Compound  Symmetry  System  Functional  Remark  Result
SnAuHf4N2(11-20) slab  #187  6.5-Å-thick slab  r2SCAN meta-GGA  -  electronic DOS in a window of about ±0.2 eV centered on the Fermi energy 0.530 states/eV per atom
corundum-type In2O3(11-20) slab  -  11.0-Å-thick slab  r2SCAN meta-GGA  -  surface energy σ 1.52 J/m2
ZrSnCl6  #148  neutral zirconium-site vacancy (V_Zr), supercell of 32 atoms  DFT (PBEsol)  -  average outward movement of the atoms coordinating the defect site 0.173 Å; largest host-atom relaxation distance 0.492 Å
AuOCl  R-3  neutral O vacancy, 36-atom cell, from the pure elements  HSE06 hybrid DFT  -  formation energy 1.61 eV
Al2ZnCu4Ti  #123  gold dopant on a zinc site (Au_Zn), 1-in-4 replacement  r2SCAN+SOC  -  energy of substitution 0.16 eV
Ni4BaO8  #166  tungsten dopant on a nickel site (W_Ni) (site 1 of 2), 6.25% W doping  PBEsol+DMFT  -  largest long-lived d-shell local moment in the paramagnetic state 1.197 μ_B; max. d-shell μ_inst 1.496 μ_B
RuO2  P42/mnm  Mn substituting for Ru, 1 in 8  HSE06 hybrid DFT  doubtful: the cells may be in different spin or electronic states, so their differences needn't come from the stated change  energy of substitution -4.01 eV
ZnAuLaAs2  #156  indium dopant on a zinc site (In_Zn), 1-in-9 replacement  r2SCAN meta-GGA  -  energy of substitution 0.60 eV
Ru5TaSi4(110) slab  #123  6.2-Å-thick slab  HISS  -  electronic DOS in a window of about ±0.2 eV centered on the Fermi energy 0.301 states/eV per atom
Cu2GeS2Te  #44  -  HSEsol  -  CBM effective mass 0.25 m0
Ag3Pt2La  #191  neutral lanthanum-site vacancy (V_La), pure-element reservoirs, 36-atom supercell  PET-MAD-S 1.6 (machine-learned potential)  -  formation energy 4.90 eV
SnBiSbTe4  P2/m  sheet, 2 layers  SG4  -  VBM depth below vacuum 4.73 eV
Zn5CdMgO7  #160  neutral oxygen-site vacancy (V_O) (site 2 of 7), pure-element reservoirs, 42-atom supercell  DFT-LDA  doubtful: it includes the strain energy of another functional's geometry  formation energy 4.65 eV
ordered HfS1.5Se0.5  #156  neutral hydrogen in an interstitial position (H_i), supercell of 24 atoms  rev-vdW-DF2  doubtful  calculated width of the largest electronic gap close to E_F 0.237 eV
Sn4AgSb5(110) slab  #139  12.0-Å-thick slab  PET-OMat-S (machine-learned potential)  -  surface energy σ 0.19 J/m2
TiMg6O8  #225  gallium dopant on a magnesium site (Ga_Mg), 1-in-24 replacement  r2SCAN meta-GGA  doubtful  energy of substitution 4.01 eV